First-principles data

Within MACE-MPA-0 (machine-learned potential), Co<sub>4</sub>MoNb in F-43m (+1% uniaxial strain parallel to [111]) is found to have a mean atomic volume of 12.4 A^3/atom.
Within PBE, CdI2-type PdTe<sub>2</sub> (-1% isotropic strain within the (0001) plane) is found to have a DOS within ~0.2 eV of E<sub>F</sub> of 0.503 states/eV per atom, a strain energy of 1.723 meV/atom and a mean biaxial stress (tension positive) of -1.095 GPa.
Within LDA, Zn<sub>5</sub>MgO<sub>6</sub> in Cm (+1.6% isotropic strain within the (001) plane) is found to have a CBM effective mass of 0.18 m₀.
Within PET-MAD-S 1.6 (machine-learned potential), VTiGe<sub>2</sub> in R-3m is found to have a mean atomic volume of 16.2 A^3/atom.